DFT results

CdAuCs2I in P4/nmm, tetragonal, at 2 GPa by DFT-HSE06 -> calculated band gap 0.00 eV
InZnRbBr6 in P312, trigonal by DFT-r2SCAN (remark: without LO-TO splitting) -> top zone-centre optical mode 195 cm-1
AuAg2 in Immm, orthorhombic by AM05 -> DOS near E_F (about ±0.2 eV) 0.272 states/eV per atom, avg. Fermi velocity v_F 11.36 10⁵ m/s
MoWS4 in Amm2, orthorhombic by r2SCAN+D3(BJ) -> a 3.176 Å, b 12.55 Å, cell length c 5.482 Å, volumetric mass density 6.204 g/cc, mean nearest-neighbour (NN) spacing 2.399 Å
K2PtSe2 in Immm, +2.25% shear strain between [100] and [010] by DFT-PBEsol -> calculated band gap 0.88 eV
Zn2CdSe3 in P3m1, trigonal, at 3 GPa by DFT-PBEsol (remark: without LO-TO splitting) -> top zone-centre optical mode 242 cm-1
Cd2Cu2Ba2S5 in C2/m, monoclinic, -1% uniaxial strain along [001] by DFT-PBEsol (remark: without LO-TO splitting) -> top zone-centre optical mode 300 cm-1
platinum digermanide (PtGe2) in Fm-3m, cubic by DFT-PBEsol -> lowest ω_opt(Γ) (< 0 if imaginary) 165.4 cm-1
zinc silicon nitride (ZnSiN2) in R3m, rhombohedral by DFT-r2SCAN -> conduction-band effective mass 0.25 m₀
GaNbO4 in I-4 by G0W0+BSE -> electron–hole binding energy of the lowest direct excitonic state 2.539 eV, first bright exciton energy E_X 5.259 eV, index of refraction n at a wavelength of 589 nm accounting for electron-hole attraction 1.635
CdZnCa2Ba2S6 in Amm2, orthorhombic by DFT-r2SCAN -> average high-frequency dielectric constant 4.843, directionally averaged long-wavelength refractive index 2.201
ZnCuAgSiSe4 in I-4, tetragonal, +1% biaxial strain in the (100) plane by DFT (LDA) -> V/N 21.8 A^3/atom
Ba2NF in R-3m, rhombohedral, at 4 GPa by DFT (LDA) -> V/N 20.4 A^3/atom
InBaLiSb2 in I-4m2, tetragonal by MACE-MPA-0 (machine-learned potential) (remark: without LO-TO splitting) -> top zone-centre optical mode 268 cm-1
NaH2N in P-421m by rVV10 -> formation energy -0.40 eV atom⁻¹; vs measured: NaH2N (Fddd): formation enthalpy -28.4 kcal/mol, or -0.308 eV/atom (298 K)
Ga2AgLiTe4 in I-4, tetragonal by DD-RSH-CAM -> calculated band gap 2.14 eV
tin(II) sulfide (SnS) in P3m1, trigonal by DFT-HSE06 -> calculated band gap 0.66 eV; vs measured: SnS (α, herzenbergite): band gap 1.1 eV (bulk)
AlTi4GeN2 in P-6m2, hexagonal by DFT-r2SCAN -> ρ_ph(300 K) in the ab plane 17.73 μΩ cm, c-axis resistivity due to electron-phonon scattering at 300 K 46.22 μΩ cm, electron-phonon coupling parameter 0.329, electron MFP at 300 K 6.467 nm
Ni2ZrMg in P4/mmm, tetragonal by GAM -> lowest ω_opt(Γ) (< 0 if imaginary) 141.9 cm-1
LuO2 in C2/m, monoclinic by DFT-r2SCAN (remark: without LO-TO splitting) -> top zone-centre optical mode 914 cm-1
TiCa2O4 in Pbam, orthorhombic by rigid-ion Morse (force field) (remark: without LO-TO splitting) -> top zone-centre optical mode 742 cm-1
Pb2VBr6 in C2/m, monoclinic by rVV10 -> hole effective mass m_h* harmonically averaged over directions 1.686 m₀, G_H 11.73 GPa, Young's modulus (Voigt–Reuss–Hill average) 30.65 GPa, largest local spin magnetic moment μ_spin 2.628 μ_B, Poisson's ratio (Voigt–Reuss–Hill average) 0.307
PbIrNb in F-43m, cubic by MACE-MPA-0 (machine-learned potential) -> incompressibility 160 GPa
PtMgIn in F-43m by DFT-PBEsol -> calculated band gap 0.00 eV